DFT results

Q: What does r2SCAN give for alpha-antimony tetroxide (remark: signs depend on the cell's orientation)?
A: The piezoelectric strain coefficient (d15) is -8.8 pC/N, the piezoelectric strain coefficient (d24) is 3.7 pC/N, the piezoelectric strain coefficient (d31) is -0.2 pC/N, the piezoelectric strain coefficient (d32) is 1.6 pC/N and the piezoelectric strain coefficient (d33) is 0.5 pC/N.

Task: estimate the r2SCAN result for LiBa₂ReN₄ [P2₁/m, No. 11].
Answer: highest phonon frequency 980 cm-1, highest longitudinal phonon frequency at gamma 979 cm-1, mean phonon frequency 341 cm-1, Debye temperature of the mean phonon frequency 655 K, widest phonon gap 207 cm-1 and zero point energy 63.5 meV/atom

Task: estimate the r2SCAN+U result for FeB₂O₄ [P1̄, No. 2] (at 600 K).
Answer: cubic forces at classical thermal displacements percent of harmonic 16, four phonon percent of heat carrying phonons scattering 12 and tunnelling percent of conductivity 13

Q: What does r2SCAN with spin–orbit coupling give for FeTa₂S₆ [Cm, No. 8] (remark: The undoped crystal's own electrons and holes change the coefficient by 10 μV/K or more up to 10¹⁸ per cm³ at 900 K, and the second set's often at heavier doping and lower temperature too. Those values hang on the gap, and on giving electrons and holes the same relaxation time. r2SCAN usually makes a gap too narrow. HSE06 gives these bands a gap of 1.79 eV)?
A: The undoped conductivity over relaxation time (best conducting, 600 K) is 0.00012 ×10¹⁸ per Ω m s, the undoped conductivity over relaxation time (best conducting, 900 K) is 0.011 ×10¹⁸ per Ω m s, the undoped conductivity over relaxation time (second, 600 K) is 0.00010 ×10¹⁸ per Ω m s, the undoped conductivity over relaxation time (second, 900 K) is 0.010 ×10¹⁸ per Ω m s, the undoped conductivity over relaxation time (third, 600 K) is 1.5e-05 ×10¹⁸ per Ω m s and the undoped conductivity over relaxation time (third, 900 K) is 0.0014 ×10¹⁸ per Ω m s.

Task: estimate the HSE06 with spin–orbit coupling result for AuSbTe [C2/c, No. 15].
Answer: undoped conductivity over relaxation time (best conducting, 300 K) 0.0054 ×10¹⁸ per Ω m s, undoped conductivity over relaxation time (best conducting, 600 K) 0.68 ×10¹⁸ per Ω m s, undoped conductivity over relaxation time (best conducting, 900 K) 4.1 ×10¹⁸ per Ω m s, undoped conductivity over relaxation time (second, 300 K) 0.0028 ×10¹⁸ per Ω m s, undoped conductivity over relaxation time (second, 600 K) 0.34 ×10¹⁸ per Ω m s and undoped conductivity over relaxation time (second, 900 K) 2.0 ×10¹⁸ per Ω m s

Q: What does r2SCAN give for Cs2In2(Te4O10)(TeO3)2 [P-1]?
A: The electronic permittivity is 3.51, the ionic permittivity is 5.93, the refractive index is 1.87, the birefringence is 0.188, the reflectance below the gap is 0.093 and the electronic polarisability is 52.1 Å³ per formula unit.

Q: What does HSE06 with spin–orbit coupling give for holes in AgNb(PO₄)₂ [C2/m, No. 12] (remark: The holes are so heavy that they may hop rather than move in bands, which the calculation assumes)?
A: The Seebeck coefficient at 900 K (doping 1e+18 per cm³) is 815 μV/K, the Seebeck coefficient at 900 K (doping 1e+19 per cm³) is 616 μV/K, the Seebeck coefficient at 900 K (doping 1e+20 per cm³) is 418 μV/K and the Seebeck coefficient at 900 K (doping 1e+21 per cm³) is 214 μV/K.

Task: estimate the r2SCAN result for CaZn₂P₂ [P3̄m1, No. 164] (at 600 K).
Answer: lattice thermal conductivity 3.0 W/(m K), isotopically pure lattice thermal conductivity 3.0 W/(m K), lattice thermal conductivity in 100 nm grains 2.2 W/(m K), lattice thermal diffusivity 1.4 mm²/s, isochoric heat capacity 2.13 MJ/(m³ K) and heat capacity weighted anharmonic linewidth percent of frequency 5.2

Task: estimate the r2SCAN result for CeHf₇O₁₆ [P1̄, No. 2] (at 300 K).
Answer: lattice thermal conductivity within one 100 nm grain (a) 4.1 W/(m K), lattice thermal conductivity within one 100 nm grain (b) 3.9 W/(m K) and lattice thermal conductivity within one 100 nm grain (c) 3.6 W/(m K)

Q: What does r2SCAN give for LaZn₃P₃ [P6₃/mmc, No. 194]?
A: The volume is 20 Å³/atom.

Q: What does r2SCAN+rVV10 give for gadolinium oxybromide (GdOBr) [P4/nmm, No. 129] (at 600 K)?
A: The frequency below which heat is carried in 100 nm grains (50%) is 77 cm-1 and the frequency below which heat is carried in 100 nm grains (90%) is 427 cm-1.

Q: What does r2SCAN+U give for Sr₄MnTiO₈ [Cmmm, No. 65]?
A: The energy above hull is 0.0 meV/atom and the density is 5.23 g/cm³.

Q: What does r2SCAN with spin–orbit coupling give for holes in PbTiO₄ [I4₁md, No. 109]?
A: The highest power factor over relaxation time (300 K) is 5.6 ×10¹⁰ W/(m K² s), the highest power factor over relaxation time (600 K) is 15 ×10¹⁰ W/(m K² s) and the highest power factor over relaxation time (900 K) is 26 ×10¹⁰ W/(m K² s).

Task: estimate the r2SCAN result for calcium copper oxychloride (Ca₂CuO₂Cl₂) [I4/mmm, No. 139].
Answer: highest phonon frequency 669 cm-1, highest longitudinal phonon frequency at gamma 669 cm-1, mean phonon frequency 235 cm-1, Debye temperature of the mean phonon frequency 451 K, widest phonon gap 17 cm-1 and zero point energy 43.7 meV/atom

Task: estimate the r2SCAN result for Sr₂PN₃ [Cmce, No. 64].
Answer: energy above hull 0.0 meV/atom, cohesive energy 4.76 eV/atom and density 4.76 g/cm³

Q: What does r2SCAN give for Ba₂Nb₁₅O₃₂ [R3̄, No. 148]?
A: The rms displacement along one axis at 298 K (Ba) is 0.124 Å, the rms displacement along one axis at 298 K (Nb) is 0.073 Å and the rms displacement along one axis at 298 K (O) is 0.082 Å.